First-principles data

The (11-1) surface of La16TbIr15O48 in P-1 was studied in DFT-r2SCAN (remark: may be polar), where its specific surface energy equals 1.50 J/m². YMn2NbO6 in R3 was studied in DFT-r2SCAN, where its rigidity modulus equals 63 GPa and its E-modulus equals 166 GPa.